Computed values

At the RPBE level, SrZrPt2Bi2 [R3m] (+0.75% biaxial strain in the (0001) plane) shows a density of states N(E) averaged over approximately E_F ± 0.2 eV of 0.106 states/eV per atom. According to GGA-PBEsol, alpha-Ta5Si3 [I4/mcm] (-1.6% biaxial strain in the (001) plane) has a density of states N(E) averaged over approximately E_F ± 0.4 eV of 0.375 states/eV per atom, a strain energy E_s of 11.27 meV per atom and an average of the two in-plane principal stresses (tension taken as positive) of -7.315 GPa.